Within r²SCAN, wz-AlN containing Mg and Hf at overall cation-site fractions of 12.5% and 12.5%, with the dopants filling consecutive (0001) cation layers in turn (variable-cell relaxation to zero stress, Al36Mg6Hf6N48 supercell) is found to have a static permittivity perpendicular to c (at fixed strain) of 8.75 and a static permittivity along c (at fixed strain) of 9.70. Within GGA-PBEsol, Zr-doped wurtzite Al0.75Sc0.25N with Zr on 18.8% of cation sites and charge-compensating vacancies on 6.25% of cation sites (fully relaxed Al24Sc12Zr9N48 supercell, one special quasi-random structure) is found to have a static permittivity perpendicular to c (at fixed strain) of 11.71 and a static permittivity along c (at fixed strain) of 31.75. Within r2SCAN+rVV10, wurtzite Al0.67Sc0.33N co-doped with Mg (8.33% of cation sites) and Ti (8.33% of cation sites) (fully relaxed Al24Sc16Ti4Mg4N48 supercell, one special quasi-random structure) is found to have a static permittivity perpendicular to c (at fixed strain) of 10.11 and a static permittivity along c (at fixed strain) of 15.74. wurtzite GaN co-doped with Mg (4.17% of cation sites) and Ti (4.17% of cation sites) (fully relaxed Ga44Mg2Ti2N48 supercell, one special quasi-random structure) was studied in HSE (remark: not checked against measurements), where its static permittivity perpendicular to c (at fixed strain) equals 9.56 and its static permittivity along c (at fixed strain) equals 10.77. wurtzite AlN co-doped with Zn (4.17% of cation sites) and Sn (4.17% of cation sites) (fully relaxed Al44Zn2Sn2N48 supercell, one special quasi-random structure) was studied in HSE, where its static permittivity perpendicular to c (at fixed strain) equals 8.00 and its static permittivity along c (at fixed strain) equals 9.47. wurtzite GaN co-doped with Mg (16.7% of cation sites) and Si (16.7% of cation sites) ((0001)-oriented film at -2% biaxial strain, single Ga32Mg8Si8N48 special quasirandom structure) was studied in LDA (remark: not checked against measurements), where its static permittivity perpendicular to c (at fixed strain) equals 9.20 and its static permittivity along c (at fixed strain) equals 10.46. wurtzite GaN containing 41.7 at.% yttrium relative to total cations (fully relaxed Ga28Y20N48 supercell, one special quasi-random structure) was studied in LDA (remark: not checked against measurements), where its static permittivity perpendicular to c (at fixed strain) equals 12.36 and its static permittivity along c (at fixed strain) equals 15.60. Within HSE, wurtzite Al0.75Sc0.25N with Hf on 8.33% of the cation sites and C on 8.33% of the anion sites (stress-free, one quasi-random Al32Sc12Hf4C4N44 cell) is found to have a static permittivity perpendicular to c (at fixed strain) of 9.69 and a static permittivity along c (at fixed strain) of 15.44.